Calculated properties

The O vacancy (VO) in HfSiO4 (I41/amd) (net spin 0 μB at charge 0 and 1 μB at charge -1) was studied in HISS (remark: one charge is never the lowest (negative U); this method missed its lab check), where its transition level above valence band (0/-1) equals 7.19 eV and its transition level below conduction band (0/-1) equals 1.02 eV.
a-Ga-Zn-O (Ga:Zn = 1:5) containing an O_i defect (at a site where it rests at charge 0 as a peroxide ion, with O bonded to Zn at 1.93 Å, Zn at 2.08 Å, and O bonded to Zn at 1.94 Å, Zn at 1.98 Å) was studied in r²SCAN (remark: a learned potential made the glass; not checked against measurements, and a related check on crystals missed; one site in one model; includes a lasting rearrangement of the glass), where its transition level above valence band (0/-2) equals 0.32 eV.
substrate-free 1L-GaS with one adsorbed H atom was studied in r2SCAN+rVV10 with spin–orbit coupling (remark: the same atoms are lower as another defect; such values missed their lab check), where its transition level above valence band (+1/-1) equals 1.80 eV, its transition level below conduction band (+1/-1) equals 1.01 eV and its transition level relative to the vacuum level (+1/-1) equals -4.69 eV.
Within r2SCAN+rVV10, adsorbed Cl atom (Cl_ad) on free-standing monolayer 1T-PtSe2 (remark: such values missed their lab check) is found to have a transition level above valence band (+1/0) of 0.34 eV, a transition level below conduction band (+1/0) of 1.23 eV, a transition level relative to the vacuum level (+1/0) of -5.61 eV, a transition level above valence band (0/-1) of 0.91 eV, a transition level below conduction band (0/-1) of 0.67 eV and a transition level relative to the vacuum level (0/-1) of -5.04 eV.
Si replacing In (SiIn) in ZnInGaO4 (R3m) was studied in r2SCAN with HSE06 band edges + a hydrogenic model with r2SCAN's band mass (remark: the host's gap may be too narrow; this method missed its lab check), where its transition level above valence band (+1/0) equals 3.00 eV and its transition level below conduction band (+1/0) equals 0.03 eV.
Within G0W0 from r2SCAN + r2SCAN relaxation energies, Sb replacing B (SbB) in cubic BN (remark: the host's gap may be too narrow; not converged with the cell's size; not checked against measurements) is found to have a transition level above valence band (+1/0) of 5.11 eV.
B on Y's site in cubic Y2O3 (Ia-3) (on the 8a site with 6 O neighbours at a mean 2.28 Å) was studied in DD-RSH-CAM (remark: the host's gap may be too wide), where its transition level above valence band (+1/0) equals 2.39 eV and its transition level below conduction band (+1/0) equals 4.69 eV.
Ta replacing Al (TaAl) in CuAu-I GaAlAs2 (an ordered alloy) was studied in HSE06 (remark: spin-orbit coupling matters here, and is left out; less sure for a partly filled d or f shell; a charge may not be stable), where its transition level above valence band (+2/+1) equals 0.28 eV and its transition level below conduction band (+2/+1) equals 1.57 eV.
Within DD-r2SCAN, Y replacing Si (YSi) in alpha-quartz SiO2 (P3221) (net spin 1 μB at charge 0 and 0 μB at charge -1) (remark: it has rearranged away from the named sites) is found to have a transition level above valence band (0/-1) of 3.43 eV and a transition level below conduction band (0/-1) of 7.15 eV.
Re replacing Hf (ReHf) in monoclinic HfO2 (net spin 1 μB at charge +2 and 2 μB at charge +1) was studied in DD-r2SCAN, where its transition level above valence band (+2/+1) equals 2.11 eV and its transition level below conduction band (+2/+1) equals 4.47 eV.
H interstitial impurity inside a free-standing trigonal-prismatic (2H) MoS2 monolayer was studied in r2SCAN+rVV10 (remark: the same atoms are lower as another defect; such values missed their lab check), where its transition level above valence band (+1/0) equals 1.22 eV, its transition level below conduction band (+1/0) equals 0.55 eV and its transition level relative to the vacuum level (+1/0) equals -4.94 eV.
Pt on Ga's site in wurtzite GaN (P63mc) (in its lowest form at each charge) was studied in r²SCAN (remark: not checked against measurements), where its transition level above valence band (0/-1) equals 1.91 eV, its pressure coefficient of the transition level's height above the valence band (0/-1) equals 2 meV/GPa and its pressure coefficient of the transition level's depth below the conduction band (0/-1) equals 34 meV/GPa.
substrate-free 1L-InSe with one adsorbed Pd atom was studied in HSE06 (remark: the defect holds the carrier little better than the perfect sheet does; such values missed their lab check), where its transition level above valence band (+1/0) equals -0.05 eV, its transition level below conduction band (+1/0) equals 2.32 eV and its transition level relative to the vacuum level (+1/0) equals -6.48 eV.
Cu replacing Ge (CuGe) in GeSi3 (P-4m2) (an ordered alloy) was studied in DD-RSH-CAM (remark: less sure for a partly filled d or f shell; a charge may not be stable; this method missed its lab check), where its transition level above valence band (-1/-2) equals 0.84 eV and its transition level below conduction band (-1/-2) equals 0.05 eV.
Within HSE06, Mn replacing Ga (MnGa) in corundum-type Ga2O3 (remark: less sure for a partly filled d or f shell; the host's gap may be too narrow; this method missed its lab check) is found to have a transition level above valence band (+1/0) of 2.45 eV, a transition level below conduction band (+1/0) of 2.19 eV, a transition level above valence band (0/-1) of 3.37 eV and a transition level below conduction band (0/-1) of 1.26 eV.
an interstitial Ca atom in amorphous hydrogenated silicon carbonitride, a-SiCN:H, containing 39 at.% H (mean over cells' lowest sites) was studied in HSE06 on r2SCAN geometries (remark: not checked against measurements; the glass is a bond-switching model), where its transition level above valence band (+2/0) equals 2.10 eV.
F on As's site in zinc-blende GaAs (F-43m) was studied in HSE06 (remark: spin-orbit coupling matters here, and is left out), where its transition level above valence band (+2/0) equals 0.54 eV and its transition level below conduction band (+2/0) equals 0.81 eV.
the Sn-vacancy defect in suspended monolayer SnS with the puckered, black-phosphorus-like structure was studied in r2SCAN+rVV10 with spin–orbit coupling (remark: one charge is never the lowest in HSE06 (negative U); an unsure charge correction; such values missed their lab check), where its transition level above valence band (+2/+1) equals -0.19 eV, its transition level below conduction band (+2/+1) equals 1.98 eV and its transition level relative to the vacuum level (+2/+1) equals -5.15 eV.
Hf replacing Mo (HfMo) in 2H-MoSe2 was studied in DD-RSH-CAM (remark: spin-orbit coupling matters here, and is left out; less sure for a partly filled d or f shell), where its transition level above valence band (-1/-2) equals 0.69 eV and its transition level below conduction band (-1/-2) equals 0.69 eV.
Within rev-vdW-DF2, Zr on W's site beside an adatom of H in free-standing monolayer 2H-WSe2 (remark: depends on the cell's size; the same atoms are lower as another defect; such values missed their lab check) is found to have a transition level above valence band (+1/0) of -0.24 eV, a transition level below conduction band (+1/0) of 1.84 eV and a transition level relative to the vacuum level (+1/0) of -5.56 eV.
Within r2SCAN+rVV10 with spin–orbit coupling, free-standing 1T-SnS2 monolayer with B at the Sn site (remark: the same atoms are lower as another defect; such values missed their lab check) is found to have a transition level above valence band (+2/+1) of -0.15 eV, a transition level below conduction band (+2/+1) of 2.10 eV and a transition level relative to the vacuum level (+2/+1) of -7.26 eV.
Within HSE06, vanadium on W's site in free-standing monolayer 2H-WS2 (remark: depends on the cell's size; such values missed their lab check) is found to have a transition level above valence band (+1/0) of -0.15 eV, a transition level below conduction band (+1/0) of 2.51 eV and a transition level relative to the vacuum level (+1/0) of -6.27 eV.
Within PBEsol on r2SCAN geometries, In_i in a-SiOCN:H (11% H) (mean over cells' lowest sites) (remark: not checked against measurements; the glass is a bond-switching model; charge or spin leaves the guest in some cells; inside a band) is found to have a transition level above valence band (+3/+2) of -1.03 eV and a transition level above valence band (+2/+1) of -0.74 eV.
Within HISS, Co replacing Zr (CoZr) in baddeleyite (ZrO2) (net spin 5 μB at charge 0 and 4 μB at charge -1) (remark: this method missed its lab check) is found to have a transition level above valence band (0/-1) of 1.47 eV and a transition level below conduction band (0/-1) of 4.66 eV.